Computed values

Experiment gives unstrained SiC (3C, F-43m) a hole mass of 0.45 m_e.
Q: What does r2SCAN meta-GGA give for 3C-carborundum (F4̄3m) (+1.5% isotropic strain within the (001) plane)?
A: The hole mass (harmonic mean over directions) is 0.494 m_e, the energy relative to the unstrained cell is 5.909 meV/atom and the mean in-plane stress, positive in tension is 6.546 GPa.

Q: What does DFT-LDA give for zirconium(IV) silicate (ZrSiO₄) (Pnc2) (at the lattice parameters of ZrTiO₄) (remark: doubtful)?
A: The hole mass (harmonic mean over directions) is 2.307 m_e.

Q: What does DFT (PBE) give for InGaAl2O6 (R3) (-1.6% biaxial strain in the (0001) plane) (remark: doubtful)?
A: The hole mass (harmonic mean over directions) is 2.093 m_e.

Task: estimate the DFT (PBE) result for MgCd₄O₅ (I4̄).
Answer: hole mass (harmonic mean over directions) 0.271 m_e

Task: estimate the DFT (PBEsol) result for GaAlSb₂ (Cm).
Answer: hole mass (harmonic mean over directions) 0.102 m_e

Q: What does DFT (PBEsol) give for titanium orthosilicate (TiSiO₄) (P2) (-3% isotropic strain within the (100) plane) (remark: doubtful)?
A: The hole mass (harmonic mean over directions) is 3.040 m_e.

Task: estimate the r2SCAN meta-GGA result for LaBiAl₂O₆ (P4₂/mcm).
Answer: hole mass (harmonic mean over directions) 1.061 m_e and energy relative to the I-42m order 3.093 meV/atom

Q: What does DFT (PBE) give for MgCdZnO₃ (P3m1) (-2% isotropic strain within the (0001) plane)?
A: The hole mass (harmonic mean over directions) is 1.038 m_e.

Task: estimate the DFT-LDA result for NaCuTe (P4/nmm).
Answer: hole mass (harmonic mean over directions) 0.231 m_e

Task: estimate the r2SCAN meta-GGA result for Ga2AlP2As (I-4m2).
Answer: hole mass (harmonic mean over directions) 0.241 m_e

Task: estimate the DFT (PBE) result for Sr₂TiZrO₆ (P4/mmm) (at the lattice parameters of Sr₂HfZrO₆) (remark: doubtful).
Answer: hole mass (harmonic mean over directions) 1.528 m_e

Q: What does DFT (PBEsol) give for BaCaZr₂O₆ (Imm2) (remark: doubtful)?
A: The hole mass (harmonic mean over directions) is 2.401 m_e.